Calculated properties

When zirconium disulphide (ZrS$_2$) [No. 227] is calculated with DFT-r2SCAN, the theoretical minimum direct energy gap is 0.787 eV. We ran HSE12s on MnFeAl$_2$ [No. 225] and found that its cell volume per atom is 14.7 Å3/atom. We ran DFT-PBEsol on Zn2Hg3STe4 [Cm] and found that its cell volume per atom is 29.7 Å3/atom. We ran DFT-r2SCAN on Y$_2$Co$_3$RuP$_4$ [No. 21] and found that its average distance from Ru to its 4 nearest neighbors is 2.306 Å. We ran DFT-HSE06 on Hf$_2$RuCu [No. 225] (-0.8% uniaxial strain along [110]) and found that its cell volume per atom is 17.0 Å3/atom. When HgCdSTe [No. 160] is calculated with DFT-r2SCAN (remark: without LO-TO splitting), the ω$_{max}$(Γ) is 255 cm⁻¹. We ran PBEsol+U on Au$_2$CrO$_2$ [No. 164] (on the lattice of Ag2CrO2) and found that its spin polarisation of the electronic states near the Fermi level is 80.54 % and its maximum spin magnetic moment on a single atom is 2.824 Bohr magnetons. When VFe2ScN [P4/mmm] is calculated with TM, the density of states within about 0.4 eV of the Fermi energy is 0.932 states/eV per atom, the spin polarisation of the electronic states near the Fermi level is 3.14 % and the maximum spin magnetic moment on a single atom is 1.653 Bohr magnetons.